{"compound": "C vacancy with added 3 H near the interface of nitrided SiO2 on the polar faces of 4H-SiC", "system": "Si-face 4H-SiC(0001)/nitrided SiO₂ interface 1, 3.8 Å on the 4H-SiC side", "method": "HSE", "remark": "one site in one model; this method missed its lab check", "one third of the trace of the 29Si hyperfine tensor A, atom with the most spin, charge state 0 [MHz]": -316.7}